rVV10 run on Nb2TiSnS8 in P-1 finished: volume = 21.4 Å³ per atom
DFT-PBEsol run on MgSc2Pd3 in P4/mmm, +3.6% uniaxial strain along [110], other dimensions held (remark: doubtful) finished: density of states within about 0.2 eV of the Fermi level = 0.503 states/eV per atom
DFT (r2SCAN) run on In2AlP2As in P3m1 finished: lattice constant a = 4.122 Å, lattice constant c = 10.09 Å, density = 4.403 g/cm³, mean distance to the nearest neighbour = 2.472 Å, shortest distance from In to its first shell of neighbours = 2.540 Å, longest distance from In to its first shell of neighbours = 2.646 Å
MS-B86bl run on Os3As2 in P-3m1, +1.5% shear deformation between [0001] and [11-20] finished: calculated band gap = 0.00 eV
MS2 run on B2NAs in Pmn2_1 finished: calculated smallest direct gap = 0.446 eV
r2SCAN+D3(BJ) run on yttrium fluorosulfide in Pnma, under biaxial strain of -3% in the (001) plane, other dimensions fixed finished: lowest optical phonon at the zone centre (negative if imaginary) = 42.19 cm⁻¹, mean electronic relative permittivity = 4.320, long-wavelength refractive index (mean over directions) = 2.078
HISS run on AlZn3 in R-3m finished: calculated band gap = 0.00 eV
DFT-PBEsol run on Ta2AsPO10 in P-4m2 finished: shear modulus (Hill average) = 67.87 GPa, Young's modulus (Hill average) = 175.4 GPa, highest zone-centre vibration of the computed cell = 1068 cm⁻¹, Poisson's ratio (Hill average) = 0.292, longitudinal speed of sound in a polycrystal = 6.187 km/s, transverse speed of sound in a polycrystal = 3.351 km/s
r2SCAN+SOC run on La3Te2S in P-3m1 finished: density of states within about 0.2 eV of the Fermi level = 0.673 states/eV per atom
DFT-PBEsol run on In2GaAl2N5 in R3m (remark: without LO-TO splitting) finished: highest zone-center phonon = 786 cm⁻¹
DFT (r2SCAN) run on LuScIn in P4/nmm finished: density = 7.190 g/cm³, mean distance to the nearest neighbour = 3.072 Å, lattice constant a = 4.386 Å, lattice constant c = 8.038 Å, mean distance from the Lu site to its 9 nearest neighbours = 3.339 Å
hybrid DFT (HSE06) run on YGe3 in Cmcm finished: density of states within about 0.2 eV of the Fermi level = 0.255 states/eV per atom
DFT-PBEsol run on NaLi2AgI4 in I-42m finished: electron effective mass = 0.31 electron masses
SevenNet-0 (machine-learned potential) run on ilmenite CdSnO3 in R-3 finished: volume = 13.6 Å³ per atom
r2SCAN+D3(BJ) run on AgAlCOCl4 in P-1 finished: density = 2.632 g/cm³, mean distance to the nearest neighbour = 1.879 Å, lattice constant a = 6.955 Å, lattice constant b = 7.039 Å, lattice constant c = 8.500 Å, mean distance from Ag to its nearest neighbour = 2.072 Å
vdW-DF-cx run on CoAg5 in Cmmm (remark: not the ground state) finished: density of states within about 0.2 eV of the Fermi level = 0.968 states/eV per atom, spin polarisation near the Fermi level = -71.76 %, largest spin moment on one atom = 1.697 μB